Calculated properties

RbAsO2 (Ibam)
functional: r2SCAN+rVV10
theoretical smallest direct gap: 3.55 eV